First-principles data

[r2SCAN molecular dynamics] reconstructed bare β-Si₃N₄(0001), one impact of a neutral 15 eV Ar atom, incident normally, aim point 0.1 Å from the uppermost atom, N, path passing top-level N at 0.10 Å and Si 0.6 Å below the top at 1.47 Å, slab at 0 K, depth is distance below the host's highest atom, negative above it (remark: one trajectory, not a mean): potential energy gain after 111.8 fs = 5.26 eV, potential energy gain after 125.8 fs = 4.57 eV, potential energy gain after 139.8 fs = 3.74 eV, potential energy gain after 153.8 fs = 3.61 eV, potential energy gain after 195.8 fs = 2.96 eV
[r2SCAN molecular dynamics] Si(111) fully capped with H on top Si sites, 5.2 nm⁻² of which have been exchanged for F, one impact of a neutral 25 eV Ar atom, incident along the surface normal, aim point 0.1 Å from the topmost Si, trajectory 0.10 Å from H (1.5 Å above the top) and 0.10 Å from a top Si, T = 0 K, depth measured down from the topmost host atom (negative above) (remark: one trajectory, not a mean): potential energy gain after 35.3 fs = 7.57 eV, potential energy gain after 46.9 fs = 9.27 eV, potential energy gain after 114.7 fs = 15.69 eV, potential energy gain after 195.7 fs = 13.29 eV, potential energy gain after 249.7 fs = 11.43 eV, potential energy gain after 291.7 fs = 11.26 eV
[r2SCAN molecular dynamics] a-SiO₂ with an areal Si-CH₃ density of 4.1 per nm², one impact of a neutral 25 eV Ar atom, 0° incidence, line of flight 0.98 Å from a H atom sitting 1.2 Å above the top and 1.54 Å from another H atom sitting 1.4 Å above the top, T_slab = 0 K, depths below the topmost host atom (negative above) (remark: the total energy wasn't well conserved; one trajectory, not a mean; a learned potential made the glass): potential energy gain after 45.2 fs = 9.48 eV, potential energy gain after 47.5 fs = 10.72 eV, potential energy gain after 124 fs = 10.79 eV, potential energy gain after 255.5 fs = 9.83 eV, potential energy gain after 389.3 fs = 7.85 eV, potential energy gain after 567.9 fs = 5.10 eV
[r2SCAN molecular dynamics] fluorinated monoclinic HfO2(-111), with 18.3 F per nm², after adding 6.1 HF per nm², one impact of a neutral 25 eV Ar atom, 0° off-normal, 0 K slab, initial line of flight 1.12 Å from H (z = 2.2 Å) and 0.58 Å from O (z = 2.9 Å), depth z positive into the slab from the outermost host atom (remark: the total energy wasn't well conserved; one trajectory, not a mean): potential energy gain after 1.2 fs = -0.01 eV, potential energy gain after 7.1 fs = 0.01 eV, potential energy gain after 13 fs = 0.06 eV, potential energy gain after 18.9 fs = 0.07 eV, potential energy gain after 24.9 fs = 0.03 eV, potential energy gain after 30.8 fs = 0.12 eV
[r2SCAN molecular dynamics] initially clean Cu(111) with 4.6 I atoms added per nm², recoil ejection of CuI from the surface, outward-normal kick to the whole CuI group incl. shared ligands, 9 Cu-Cu and 2 I-Cu bonds to the surface, Cu 2.22 Å below the highest atom, 0.66 nm² cell, 0 K, single trajectory at 6.109 eV recoil: potential energy gain after 22.85 fs = 0.58 eV, potential energy gain after 46 fs = 1.27 eV, potential energy gain after 65.97 fs = 1.81 eV, potential energy gain after 91.13 fs = 2.46 eV, potential energy gain after 124.14 fs = 3.18 eV, potential energy gain after 150.96 fs = 3.49 eV
[r2SCAN molecular dynamics] initially clean Al(110) with 4.4 Br atoms added per nm², recoil ejection of AlBr from the surface, outward-normal kick to the whole AlBr group incl. shared ligands, 7 Al-Al and 1 Br-Al bonds to the surface, Al 2.40 Å below the highest atom, 0.90 nm² cell, 0 K, single trajectory at 2.917 eV recoil: potential energy gain after 23.44 fs = 0.44 eV, potential energy gain after 50.71 fs = 0.99 eV, potential energy gain after 77.98 fs = 1.31 eV, potential energy gain after 116.94 fs = 1.67 eV, potential energy gain after 159.8 fs = 1.99 eV, potential energy gain after 210.44 fs = 2.05 eV
[r2SCAN molecular dynamics] uncovered W(110) substrate, one impact of a neutral 50 eV Ar atom, incidence angle 75° from the surface normal, impact parameters 1.79 and 1.24 Å to two top-layer W atoms, slab at 0 K, depth measured from the topmost host atom, positive inward (remark: one trajectory, not a mean): potential energy gain after 207.4 fs = 0.22 eV
[r2SCAN molecular dynamics] p(2×2)-reconstructed Ge(100) slab (initially adsorbate-free, tilted dimers) with HCl added at an areal density of 0.8 nm⁻², recoil ejection of GeCl from the surface, single trajectory, recoil energy 6.716 eV, whole GeCl group kicked along the outward surface normal, 3 Ge–Ge bonds to the surface, group's Ge atom 2.04 Å below the topmost atom, 1.28 nm² cell, 0 K: potential energy gain after 16.19 fs = 0.78 eV, potential energy gain after 31.59 fs = 2.06 eV, potential energy gain after 51.39 fs = 3.11 eV, potential energy gain after 73.39 fs = 3.67 eV, potential energy gain after 99.79 fs = 3.98 eV, potential energy gain after 128.39 fs = 4.43 eV